the gas-phase dissociative ionization e⁻ + InH3(CO) → InH2(CO)⁺ + H + 2 e⁻ / ωB97M-V//ωB97X-D3(BJ) (remark: not checked against measurements) / 0 K thermochemical limit for the reaction: 9.41 eV
the gas-phase dissociative ionization e⁻ + SiH3(vinyl) → SiH2(vinyl) + H⁺ + 2 e⁻ / CCSD(T)//ωB97X-D3(BJ) (remark: not checked against measurements) / 0 K thermochemical limit for the reaction: 17.44 eV
gas-phase dissociative ionization e⁻ + MoO2EtCl → Mo(O)EtCl⁺ + O + 2 e⁻ / PBE0-D3(BJ)//ωB97X-D3(BJ) (remark: not checked against measurements) / 0 K thermochemical limit for the reaction: 13.74 eV
gas-phase dissociative electron attachment e⁻ + RuCp(SiH3)(CO)2 → Ru(SiH3)(CO)2⁻ + Cp / B2GP-PLYP-D3(BJ)//ωB97X-D3(BJ) (remark: not checked against measurements) / 0 K thermochemical limit for the reaction: 2.54 eV
BH(OH₂)⁺ + H + 2e⁻ channel in electron ionization of gaseous BH₂(OH₂) / CCSD(T)//ωB97X-D3(BJ) (remark: not checked against measurements; the neutral has a lower form) / 0 K thermochemical limit for the reaction: 10.40 eV
the gas-phase dissociative ionization e⁻ + BH2Ph → BH2 + Ph⁺ + 2 e⁻ / ωB97M-V//ωB97X-D3(BJ) (remark: not checked against measurements) / 0 K thermochemical limit for the reaction: 13.28 eV
gas-phase ion-pair formation e⁻ + CrCp2 → CrCp⁺ + Cp⁻ + e⁻ / r²SCAN-D4//ωB97X-D3(BJ) (remark: not checked against measurements) / 0 K thermochemical limit for the reaction: 8.62 eV
EI fragmentation Ni(CO)₂(OH₂) + e⁻ → [H₂O]⁺ + Ni(CO)₂ + 2e⁻ (gas phase) / PBE0-D3(BJ)//ωB97X-D3(BJ) (remark: not checked against measurements) / 0 K thermochemical limit for the reaction: 12.91 eV
reaction SiF(NH₂)₂(g) + e⁻ → SiF(NH₂)⁺(g) + NH₂⁻(g) + e⁻ / ωB97M-V//ωB97X-D3(BJ) (remark: not checked against measurements) / 0 K thermochemical limit for the reaction: 11.03 eV
electron-impact dissociative attachment of IrF₃Cl gas forming IrF₃ and Cl⁻ / CCSD(T)//ωB97X-D3(BJ) (remark: not checked against measurements) / 0 K thermochemical limit for the reaction: -0.69 eV
gas-phase dissociative ionization e⁻ + SiH3(Me-amd) → SiH3 + Me-amd⁺ (rearranged) + 2 e⁻, Me-amd: N,N'-dimethylacetamidinato / CCSD(T)//ωB97X-D3(BJ) (remark: not checked against measurements) / 0 K thermochemical limit for the reaction: 12.17 eV
ionizing collision of an electron with a free MoF₃Cl molecule producing MoF₃ + Cl⁺ + 2e / B2GP-PLYP-D3(BJ)//ωB97X-D3(BJ) (remark: not checked against measurements) / 0 K thermochemical limit for the reaction: 16.19 eV
dissociative ionization of gaseous SiCl₃(NCO) to SiCl₃⁺ + NCO + 2e⁻ by electron impact / ωB97M-V//ωB97X-D3(BJ) (remark: not checked against measurements) / 0 K thermochemical limit for the reaction: 12.86 eV
gas-phase dissociative ionization e⁻ + MoCl2(OEt) → MoCl2⁺ + OEt + 2 e⁻ / B2GP-PLYP-D3(BJ)//ωB97X-D3(BJ) (remark: not checked against measurements; a structure keeps a stray imaginary mode) / 0 K thermochemical limit for the reaction: 12.57 eV
fragmentation of an isolated BH(AsH₃) molecule into BH⁻ and AsH₃ upon electron attachment / ωB97M-V//ωB97X-D3(BJ) (remark: not checked against measurements; a ground state's spin is unsure; a species has a lower, rearranged form; the neutral has a lower form) / 0 K thermochemical limit for the reaction: 0.03 eV
dissociative ionization of gaseous C₂F₃Br to CFBr⁺ + CF₂ + 2e⁻ by electron impact, parent molecule: bromotrifluoroethylene / B2GP-PLYP-D3(BJ)//ωB97X-D3(BJ) (remark: this method's mean absolute error is over its lab check's limit) / 0 K thermochemical limit for the reaction: 13.38 eV